With r2SCAN, we obtain for orthorhombic Ge$_3$Mn$_5$Y in Cmcm a formation energy of -0.3 eV per atom.
Calculations on monoclinic MnO$_4$Te in P2$_1$/c with r2SCAN+U yield a formation energy of -1.5 eV per atom.
With r2SCAN+rVV10, we obtain for monoclinic AsGe$_2$Se$_3$Y$_6$ in C2/m a formation energy of -1.8 eV per atom.
Calculations on tetragonal FNU in P4/nmm with r2SCAN yield a formation energy of -2.8 eV per atom.
With r2SCAN, we obtain for monoclinic CsC$_4$O$_2$N$_2$H$_3$S in C2/m a formation energy of -0.6 eV per atom.
Calculations on orthorhombic Fe$_2$Ni$_5$Si in Pbam with r2SCAN yield a formation energy of -0.2 eV per atom.
With r2SCAN, we obtain for RbPt3 in Pmmn a formation energy of -0.2 eV per atom.
Calculations on triclinic FrNp$_2$O$_6$ in P-1 with r2SCAN yield a formation energy of -3.0 eV per atom.
Calculations on trigonal Br$_6$MgPuRb in P-31c with r2SCAN+U yield a formation energy of -1.9 eV per atom.
With r2SCAN+rVV10, we obtain for monoclinic AtBrGa$_2$ in C2/m a formation energy of -0.4 eV per atom.
With r2SCAN+rVV10, we obtain for rhombohedral Cl$_3$InPb in R-3 a formation energy of -1.2 eV per atom.
Calculations on triclinic C$_{11}$H$_{10}$N$_2$O$_3$S in P-1 with r2SCAN+rVV10 yield a formation energy of -0.2 eV per atom.
Calculations on monoclinic Cl$_5$GePbTl in C2/c with r2SCAN+rVV10 yield a formation energy of -1.1 eV per atom.
With r2SCAN, we obtain for orthorhombic Co$_4$Ge$_4$Y$_3$ in Immm a formation energy of -0.6 eV per atom.
With r2SCAN+rVV10, we obtain for monoclinic Cl$_{12}$NNbP$_2$ in C2/c a formation energy of -1.1 eV per atom.
Calculations on monoclinic Ag$_5$Ga$_6$Mg in C2/m with r2SCAN yield a formation energy of 0.0 eV per atom.
With r2SCAN, we obtain for tetragonal Ca$_2$Sn$_3$ in P4/mbm a formation energy of -0.6 eV per atom.
Calculations on orthorhombic O$_3$TiZn in Cmc2$_1$ with r2SCAN yield a formation energy of -2.6 eV per atom. Measurements on O3TiZn (R-3) find a formation enthalpy of -309.1 kcal/mol (298 K).
With r2SCAN, we obtain for trigonal AuBi$_2$Rh in P-3m1 a formation energy of -0.1 eV per atom.
Calculations on trigonal Ba$_2$LaSe$_3$ in P-3m1 with r2SCAN+rVV10 yield a formation energy of -2.3 eV per atom.
With r2SCAN, we obtain for monoclinic Ba$_3$Ca$_3$Sr$_8$ in C2/m a formation energy of 0.0 eV per atom.
Calculations on Ir3Si7 in Im-3m with r2SCAN yield a formation energy of -0.5 eV per atom.
With r2SCAN+rVV10, we obtain for orthorhombic CsLiNpSe$_3$ in Cmcm a formation energy of -1.6 eV per atom.
With r2SCAN, we obtain for rhombohedral Al$_9$Co$_8$Ti$_{13}$ in R3m a formation energy of -0.5 eV per atom.